DFT results

## SnHgS₂ (tin mercury sulfide) (space group P-1, No. 2), (010) facet, 10.4 Å thick film
r²SCAN-L results
remark: doubtful: it includes the strain energy of another functional's geometry
E_surf: 0.3 J/m2

## HCdOF(100) surface (space group Pmn2₁, No. 31), 12.1 Å thick film
DFT-r2SCAN results
E_surf: 0.8 J/m2

## MnTl₂Cl₂Br₄(101) surface (space group I4/mmm, No. 139), 11.4 Å thick film
DFT-HSE06 results
E_surf: 0.0 J/m2

## EuIr₂Si₂ (europium iridium silicide) (space group I4/mmm, No. 139), (100) facet, 8.1 Å thick film
DFT-r2SCAN results
remark: doubtful: it includes the strain energy of another functional's geometry
E_surf: 1.9 J/m2

## SrCu4Sn2 (space group I4/mcm), (101) surface, 11.2 Å film
rev-vdW-DF2 results
remark: doubtful: it includes the strain energy of another functional's geometry
E_surf: 0.9 J/m2

## cadmium selenide(100) surface (space group Pmmn, No. 59), 6.5 Å thick film
HISS results
remark: doubtful: it includes the strain energy of another functional's geometry
E_surf: 0.3 J/m2

## Hg₂CdSeTe₂(100) surface (space group Imm2, No. 44), 6.8 Å thick film
r²SCAN+D3(BJ)+SOC results
remark: doubtful: it includes the strain energy of another functional's geometry
E_surf: 0.3 J/m2

## intermetallic ZrRh₂(100) surface (space group Pnma, No. 62), 11.1 Å thick film
DFT-r2SCAN results
remark: doubtful: it includes the strain energy of another functional's geometry
E_surf: 2.2 J/m2

## SrMgPt₂Si₂ (strontium magnesium platinum silicide) (space group P-3m1, No. 164), (10-10) facet, 11.0 Å thick film
r²SCAN+D3(BJ)-ATM+SOC results
remark: doubtful: it includes the strain energy of another functional's geometry
E_surf: 1.7 J/m2

## intermetallic BaRhPtIn₂(100) surface (space group P4/nmm, No. 129), 7.0 Å thick film
DFT-PBEsol results
E_surf: 0.9 J/m2

## Y2PdGa (space group Fm-3m), (110) surface, 12.4 Å film
MACE-MPA-0 (machine-learned potential) results
E_surf: 0.9 J/m2

## CoCu2 (space group P2/m), (110) surface, 8.5 Å film
DFT-PBEsol results
E_surf: 2.3 J/m2